First-principles data

1. a free-standing (-111) film of 6 cation layers cut from monoclinic (P21/c) ZrO2, bare, doped with 1 Mg for Zr and 1 O vacancy per 44 Å² cell, dopants in the second cation layer: PBEsol on r2SCAN+rVV10 geometries (remark: the same calculation in r2SCAN+rVV10 missed its lab check; includes a move of the O vacancy to the surface) segregation energy relative to the film midplane, with E<sub>seg</sub> < 0 meaning segregation is favourable -0.670 eV per Mg